First-principles data

Formula, Space group, Functional, ρ0λ within the basal plane [10⁻¹⁶ Ω m²], Product of resistivity and electron mean free path along the c direction [10⁻¹⁶ Ω m²]
V₂GaC, R3̄m, DFT-r2SCAN, 12.09, 11.82